1. RhPtBi2 (space group #6): r²SCAN reflectance (λ = 450 nm) 62 %, reflectance (λ = 550 nm) 63 %, reflectance (λ = 633 nm) 65 %, reflectance (λ = 650 nm) 65 %
2. Y4RuIr (space group #14): r²SCAN Re(ε) at 633 nm 0.87, ε2 at 633 nm 20